Task: estimate the r²SCAN result for Mg3CuAg2In3 in P-62m, No. 189.
Answer: interband ε2 (3 eV) 8.1 and interband ε2 (5 eV) 2.5

Task: estimate the r²SCAN result for MoAlP in I4mm, No. 107.
Answer: interband ε2 (0.5 eV) 5.7, interband ε2 (0.75 eV) 5.5, interband ε2 (1 eV) 5.4, interband ε2 (1.25 eV) 5.4, interband ε2 (1.5 eV) 5.5 and interband ε2 (2 eV) 14

Task: estimate the r²SCAN result for CaMg6Zn6 in Immm, No. 71.
Answer: interband ε2 (3 eV) 7.4 and interband ε2 (5 eV) 2.1

Task: estimate the r²SCAN result for Ca3Zn2Si3 in Cmcm, No. 63.
Answer: interband ε2 (0.5 eV) 14, interband ε2 (0.75 eV) 20, interband ε2 (1 eV) 16, interband ε2 (1.25 eV) 14, interband ε2 (1.5 eV) 12 and interband ε2 (2 eV) 18

Task: estimate the r²SCAN result for Ni6RuGa in Fmmm, No. 69.
Answer: interband ε2 (3 eV) 13 and interband ε2 (5 eV) 5.8

Task: estimate the r²SCAN+rVV10 result for CaY2ScBi4 in P2/m, No. 10.
Answer: interband ε2 (0.5 eV) 2.7, interband ε2 (0.75 eV) 18, interband ε2 (1 eV) 19, interband ε2 (1.25 eV) 17, interband ε2 (1.5 eV) 12 and interband ε2 (2 eV) 10

Q: What does r²SCAN give for YPdAl3 in P21/m, No. 11?
A: The interband ε2 (0.5 eV) is 50, the interband ε2 (0.75 eV) is 42, the interband ε2 (1 eV) is 30, the interband ε2 (1.25 eV) is 25, the interband ε2 (1.5 eV) is 22 and the interband ε2 (2 eV) is 23.

Q: What does r²SCAN give for Zr2NbMoC4 in R3m, No. 160?
A: The interband ε2 (0.5 eV) is 44, the interband ε2 (0.75 eV) is 51, the interband ε2 (1 eV) is 32, the interband ε2 (1.25 eV) is 31, the interband ε2 (1.5 eV) is 31 and the interband ε2 (2 eV) is 13.

Task: estimate the r²SCAN result for Y6Si2AsS3 in C2/m, No. 12.
Answer: interband ε2 (3 eV) 7.8 and interband ε2 (5 eV) 6.8

Q: What does r²SCAN give for Ti6BN3 in P21/m?
A: The interband ε2 (0.5 eV) is 72, the interband ε2 (0.75 eV) is 43, the interband ε2 (1 eV) is 33, the interband ε2 (1.25 eV) is 27, the interband ε2 (1.5 eV) is 23 and the interband ε2 (2 eV) is 18.

Q: What does r²SCAN give for PdCu7 in Fm-3m?
A: The interband ε2 (3 eV) is 7.5 and the interband ε2 (5 eV) is 5.9.

Q: What does r²SCAN give for Y5Rh2Sb in I4/mcm, No. 140?
A: The interband ε2 (0.5 eV) is 52, the interband ε2 (0.75 eV) is 45, the interband ε2 (1 eV) is 32, the interband ε2 (1.25 eV) is 25, the interband ε2 (1.5 eV) is 19 and the interband ε2 (2 eV) is 16.

Q: What does r²SCAN give for HfFe4Sb in F-43m, No. 216?
A: The interband ε2 (0.5 eV) is 35, the interband ε2 (0.75 eV) is 35, the interband ε2 (1 eV) is 50, the interband ε2 (1.25 eV) is 49, the interband ε2 (1.5 eV) is 40 and the interband ε2 (2 eV) is 29.

Q: What does r²SCAN give for CrMnB4 in Immm, No. 71?
A: The interband ε2 (0.5 eV) is 57, the interband ε2 (0.75 eV) is 30, the interband ε2 (1 eV) is 24, the interband ε2 (1.25 eV) is 22, the interband ε2 (1.5 eV) is 22 and the interband ε2 (2 eV) is 17.

Q: What does r²SCAN give for Hf6RuAl2 in P-62m, No. 189?
A: The interband ε2 (3 eV) is 17 and the interband ε2 (5 eV) is 9.8.

Task: estimate the r²SCAN result for LaMg5P4 in P-3m1, No. 164.
Answer: interband ε2 (0.5 eV) 0.11, interband ε2 (0.75 eV) 0.46, interband ε2 (1 eV) 0.83, interband ε2 (1.25 eV) 2.7, interband ε2 (1.5 eV) 5.0 and interband ε2 (2 eV) 1.4

Task: estimate the r²SCAN result for Sr2MgNi4Sn3 in P-4m2, No. 115.
Answer: interband ε2 (0.5 eV) 72, interband ε2 (0.75 eV) 36, interband ε2 (1 eV) 25, interband ε2 (1.25 eV) 18, interband ε2 (1.5 eV) 18 and interband ε2 (2 eV) 10

Q: What does r²SCAN give for Zn2GaAl2 in C2/m, No. 12?
A: The interband ε2 (0.5 eV) is 157, the interband ε2 (0.75 eV) is 112, the interband ε2 (1 eV) is 76, the interband ε2 (1.25 eV) is 47, the interband ε2 (1.5 eV) is 31 and the interband ε2 (2 eV) is 22.

Q: What does r²SCAN give for Ca3Pd2Au2 in C2/m, No. 12?
A: The interband ε2 (0.5 eV) is 51, the interband ε2 (0.75 eV) is 21, the interband ε2 (1 eV) is 26, the interband ε2 (1.25 eV) is 21, the interband ε2 (1.5 eV) is 15 and the interband ε2 (2 eV) is 8.0.

Q: What does r²SCAN give for ScCu3Si2 in Immm, No. 71?
A: The interband ε2 (3 eV) is 16 and the interband ε2 (5 eV) is 9.2.

Q: What does r²SCAN give for Zr6GeAs3P2 in C2/m?
A: The interband ε2 (3 eV) is 12 and the interband ε2 (5 eV) is 11.

Task: estimate the r²SCAN result for BaY2Rh9 in R-3m, No. 166.
Answer: interband ε2 (0.5 eV) 96, interband ε2 (0.75 eV) 73, interband ε2 (1 eV) 55, interband ε2 (1.25 eV) 48, interband ε2 (1.5 eV) 40 and interband ε2 (2 eV) 28

Q: What does r²SCAN give for AgGa2Al6 in C2/c, No. 15?
A: The interband ε2 (0.5 eV) is 241, the interband ε2 (0.75 eV) is 155, the interband ε2 (1 eV) is 105, the interband ε2 (1.25 eV) is 80, the interband ε2 (1.5 eV) is 59 and the interband ε2 (2 eV) is 31.

Task: estimate the r²SCAN result for Y2MgRu in Pnma, No. 62.
Answer: interband ε2 (0.5 eV) 68, interband ε2 (0.75 eV) 48, interband ε2 (1 eV) 36, interband ε2 (1.25 eV) 28, interband ε2 (1.5 eV) 23 and interband ε2 (2 eV) 20